Simulation summary

Formula  Space group  Functional  Result
MgAl2  I41/amd  r2SCAN meta-GGA  volume per atom 17.8 Å³ per atom
ZnBi2O5  Pbca  r2SCAN meta-GGA  mass per unit volume 8.39 g/cm^3; signed distance to the hull of all other phases (positive above) 33 meV per atom; cohesion energy 3.73 eV/atom